Computed values

At the HSE06 level, interstitial O in FrSc(SeO4)2 in P-3 shows a (+2/+1) charge transition level above the VBM of 0.24 eV, a (+2/+1) charge transition level below the CBM of 5.97 eV, a (+1/0) charge transition level above the VBM of 1.29 eV, a (+1/0) charge transition level below the CBM of 4.93 eV, a (0/-2) charge transition level above the VBM of 4.29 eV and a (0/-2) charge transition level below the CBM of 1.93 eV.

At the r²SCAN with HSE06 band edges level, a vacant zinc site (VZn) in Zn₂SnO₄ in Cmmm (remark: further charges may be stable) shows a (+2/-1) charge transition level above the VBM of 0.41 eV, a (+2/-1) charge transition level below the CBM of 2.08 eV, a (-1/-2) charge transition level above the VBM of 1.38 eV and a (-1/-2) charge transition level below the CBM of 1.10 eV.

At the DD-RSH-CAM level, hydrogen in an interstitial position (Hᵢ) in MgCd₂S₃ in Imm2 shows a (+1/-1) charge transition level above the VBM of 2.81 eV and a (+1/-1) charge transition level below the CBM of 0.69 eV.

At the r²SCAN with HSE06 band edges level, a vacant oxygen site (VO) in Li₂ScIO₆ in R3 (on the 9b lattice site at 0.05, 0.68, 0.29) (remark: further charges may be stable) shows a (+2/+1) charge transition level above the VBM of 1.96 eV, a (+2/+1) charge transition level below the CBM of 2.71 eV, a (+1/0) charge transition level above the VBM of 2.15 eV and a (+1/0) charge transition level below the CBM of 2.52 eV.